Computed values

Formula & Symmetry & Case & Theory & Remark & Lattice thermal conductivity within one 100 nm grain (a) [W/(m K)] & Lattice thermal conductivity within one 100 nm grain (b) [W/(m K)] & Lattice thermal conductivity within one 100 nm grain (c) [W/(m K)] \\
\hline
Fe-langasite Ba3Fe3TaSi2O14 & - & T/K = 600 & r2SCAN+U & - & 1.1 & 1.1 & 1.5 \\
1:2 ordered perovskite barium magnesium niobate & - & T/K = 300 & DFT (r2SCAN) & - & 3.8 & 3.8 & 3.3 \\
BiCoO(AsO4) & P-1 & at 300 K & r2SCAN+U & - & 2.3 & 2.1 & 2.5 \\
Sr2Fe2OSe2F2 & I4/mmm, #139 & T/K = 600 & DFT (r2SCAN) & - & 2.0 & 2.0 & 0.87 \\
Ba4NdMn3O12 & R-3m, #166 & T/K = 300 & r2SCAN+U & metallic, and in good metals electrons carry most of the heat; the lattice part leaves out scattering by electrons, so may be too high & 1.1 & 1.1 & 1.3 \\
AlCrRhO6 & P4_2nm, #102 & T/K = 300 & DFT (r2SCAN) & - & 10 & 10 & 12 \\
CuMg2V2O8 & P2_1/c, #14 & T/K = 600 & DFT (r2SCAN) & - & 3.1 & 3.1 & 2.6 \\
sodium cuprate(III) & C2/m, #12 & T/K = 600 & DFT (r2SCAN) & - & 2.2 & 15 & 2.7 \\
YCuSnSe3 & P2_1/m, #11 & T/K = 300 & DFT (r2SCAN) & - & 1.2 & 1.0 & 0.67 \\
Ba3LaBiS6 & R-3c, #167 & T/K = 300 & r2SCAN+rVV10 & - & 0.93 & 0.93 & 1.4 \\
Au3SbS3 & R3c, #161 & T/K = 600 & DFT (r2SCAN) & - & 0.40 & 0.40 & 0.56 \\
CoPt3O8 & R-3m & at 300 K & r2SCAN+rVV10 & - & 47 & 47 & 2.1 \\
MnSeS & R3m, #160 & T/K = 300 & r2SCAN+rVV10 & - & 20 & 20 & 1.1 \\
MgScCrS4 & Imma, #74 & T/K = 300 & DFT (r2SCAN) & - & 6.3 & 6.2 & 5.4 \\
Hg3BeTe4 & I-42m, #121 & T/K = 300 & r2SCAN+rVV10 & - & 0.47 & 0.47 & 0.38 \\
BaYCuFeO5 & P4mm, #99 & T/K = 600 & r2SCAN+U & - & 2.8 & 2.8 & 1.1 \\